## PdSb4O6 (Fd-3m)
r2SCAN+rVV10 results
compression modulus: 85 GPa

## LiAuIn (P6_3/mmc)
DFT-r2SCAN results
compression modulus: 68 GPa

## Fe2B5C7 (Amm2)
DFT-PBEsol results
compression modulus: 246 GPa

## CaAlSiO4F (C2/c)
DFT-r2SCAN results
compression modulus: 140 GPa

## CaB2O4 (P2_1/c)
DFT-r2SCAN results
compression modulus: 169 GPa

## MgZnSc6Ti8N16 (Pmm2)
DFT-r2SCAN results
compression modulus: 246 GPa

## CuMg2Se6 (Pnnm)
r2SCAN+rVV10 results
compression modulus: 60 GPa

## TiTa7 (R-3m)
DFT-PBEsol results
compression modulus: 193 GPa